a Ge dangling bond (backed by two Si and one Ge) with added F near the interface of SiO2 on relaxed Si0.5Ge0.5(001) (0.9 Å into the Si0.5Ge0.5 from interface 1) was studied in HSE06 (remark: one site in one model; the passivant doesn't stay bonded at the defect; the defect moves or rebonds away from this site; this method missed its lab check), where its 73Ge isotropic hyperfine interaction at the main spin-bearing atom, charge state -1 equals -180.0 MHz.